DFT results

rock-salt cadmium sulfide (Fm3̄m, No. 225) | HSE | calculated largest eigenvalue gap in the neighborhood of the Fermi level: 1.234 eV | calculated HOMO-LUMO gap: 1.234 eV [expt.: CdS (P63mc): band gap = 2.41 eV]
Al₃Ga₃N₄P₂ (P4̄m2, No. 115), Se(P) center, 1 in every 8 substituted | BLYP+D3(BJ) (remark: doubtful) | calculated largest eigenvalue gap in the neighborhood of the Fermi level: 0.453 eV
In₃P₂O₈ (I4̄3d, No. 220) | HSE | calculated largest eigenvalue gap in the neighborhood of the Fermi level: 4.493 eV | calculated HOMO-LUMO gap: 4.493 eV
BaGeAs₂O₈ (C2/m, No. 12), V(As)× center, 36-atom simulation cell | PBE0 | calculated largest eigenvalue gap in the neighborhood of the Fermi level: 3.816 eV | calculated HOMO-LUMO gap: 3.816 eV | total spin moment per cell: 1 μB | largest local spin magnetic moment μ_spin: 0.746 μB
Zn₅SeTe₄ (I4̄m2, No. 119), Ga(Zn) center (site 2 of 3), 1 in every 15 substituted | HSE | calculated largest eigenvalue gap in the neighborhood of the Fermi level: 1.539 eV | calculated HOMO-LUMO gap: 0.000 eV
pyrochlore lanthanum stannate, Sr(La) center, 1 in every 8 substituted | HISS | calculated largest eigenvalue gap in the neighborhood of the Fermi level: 5.266 eV | calculated HOMO-LUMO gap: 0.000 eV | largest local spin magnetic moment μ_spin: 0.120 μB [expt.: undoped La2Sn2O7 (pyrochlore, Fd-3m): band gap = 4.3 eV]
LiAuS2 (C2/m) | MS1 | calculated largest eigenvalue gap in the neighborhood of the Fermi level: 0.869 eV | calculated HOMO-LUMO gap: 0.630 eV
Ca2Sb2O7 (Fd-3m) | HISS | calculated largest eigenvalue gap in the neighborhood of the Fermi level: 2.336 eV | calculated HOMO-LUMO gap: 2.336 eV [expt.: Ca2Sb2O7 (weberite, Imma): band gap = 3.9 eV]
GeSi₃ (P3m1, No. 156) | GFN1-xTB (tight binding) | calculated largest eigenvalue gap in the neighborhood of the Fermi level: 0.380 eV | calculated HOMO-LUMO gap: 0.380 eV
two-layer pseudowollastonite (CaSiO3) (C2/c), In substituting for Si (site 1 of 2), 1 in 6 | HSE | calculated largest eigenvalue gap in the neighborhood of the Fermi level: 4.364 eV | calculated HOMO-LUMO gap: 0.027 eV | total spin moment per cell: 1 μB | largest local spin magnetic moment μ_spin: 0.303 μB
Ag2Al2S3Se (C2), Sb substituting for S (site 1 of 2), 1 in 12 | DSH (remark: doubtful: the run may have ended in a false, metastable or unconverged electronic or spin state) | calculated largest eigenvalue gap in the neighborhood of the Fermi level: 1.077 eV | calculated HOMO-LUMO gap: 0.000 eV | largest local spin magnetic moment μ_spin: 0.453 μB
In6AlP7 (R3m), Mg substituting for In (site 2 of 6), 1 in 18 | BEEF-vdW | calculated largest eigenvalue gap in the neighborhood of the Fermi level: 0.888 eV | calculated HOMO-LUMO gap: 0.000 eV